compound, space group, case, method, remark, result
Mg4PdZn, "C2/m, no. 12", -, revTPSS, -, density of states within about 0.2 eV of the Fermi level 0.279 states/eV per atom
half-Heusler LuPtBi, -, -, PBE, -, density of states within about 0.2 eV of the Fermi level 0.062 states/eV per atom
MoAlN, "P4/nmm, no. 129", -, PBE, -, density of states within about 0.2 eV of the Fermi level 0.437 states/eV per atom
TaNbTe5, "Pm, no. 6", under 4 GPa, PBE, doubtful, density of states within about 0.2 eV of the Fermi level 0.651 states/eV per atom
YAg2P2, I4/mmm, -, PBEsol, -, density of states within about 0.2 eV of the Fermi level 0.377 states/eV per atom
CoFePt2Ni4, "Pmmm, no. 47", "+1.6% (001) biaxial strain, out-of-plane dimension fixed", LDA, -, "density of states within about 0.2 eV of the Fermi level 1.353 states/eV per atom; spin polarisation near the Fermi level -62.76 %; largest spin moment on one atom 2.776 μB; energy relative to the unstrained cell 9.443 meV/atom; mean in-plane stress, positive in tension 8.145 GPa"
VPt2S3Se3, "P3m1, no. 156", -, LDA, -, density of states within about 0.2 eV of the Fermi level 0.296 states/eV per atom; spin polarisation near the Fermi level 73.79 %; largest spin moment on one atom 1.377 μB
Pt6PbSi2, "P-62m, no. 189", using the Pt6GeSi2 cell parameters, PBEsol, -, density of states within about 0.2 eV of the Fermi level 0.212 states/eV per atom